Formula, Space group, System, Theory, Remark, Result
Ni₆SiSb, P4/mmm, -, PBEsol+SOC, -, density of states within about 0.2 eV of the Fermi energy 0.523 states/eV per atom
HgPb₃S₂SeTe, I4mm, -, DFT-HSE06, -, calculated electronic band gap 0.0 eV
CaNi2As2, P4/nmm, -4.5% biaxial strain in the (001) plane, PET-OMAD-S (machine-learned potential), -, energy difference ΔE with respect to the unstrained lattice 25.00 meV/atom; average in-plane stress (tensile positive) -5.331 GPa
Al₃VC₂P₂, P3̄m1, on the lattice of Ti3VC2P2, DFT-r2SCAN, -, average nearest-neighbor distance ⟨dNN⟩ 2.199 angstrom; Al-site bond length averaged over the 3 nearest neighbours 2.097 angstrom
LaAuGa₂Al₄, P4/mmm, -, MACE-MPA-0 (machine-learned potential), -, B0 89 GPa
LuFeC₂, P4/nmm, -, r²SCAN+rVV10, -, net magnetic moment μ 0.4 Bohr magnetons per atom
Ga5N2P2Sb, R3m, -, DFT-r2SCAN, doubtful, density of states within about 0.2 eV of the Fermi energy 0.161 states/eV per atom
Ge₃NbO₈, Cmmm, -, DFT-PBEsol, -, density ρ 6.375 g/cm3; average nearest-neighbor distance ⟨dNN⟩ 1.987 angstrom; unit-cell edge length a 7.579 angstrom; unit cell dimension c 3.085 angstrom; Ge-site bond length averaged over the 8 nearest neighbours 2.109 angstrom
CoPt2In3, P-3m1, -, DFT-PBEsol, -, enthalpy of formation -0.2 eV/atom
TaPt₆Pb, Amm2, -0.5% biaxial strain in the (100) plane, EAM (force field), doubtful: it relaxed to a cell whose proportions differ from the given one's by over 8%, average in-plane stress (tensile positive) -0.242 GPa
Mg2GeTe4, I-42m, -, DFT-HSE06, -, enthalpy of formation -0.6 eV/atom
Hf₃TiRu₂, Amm2, -, DFT-PBEsol, -, density of states within about 0.2 eV of the Fermi energy 0.981 states/eV per atom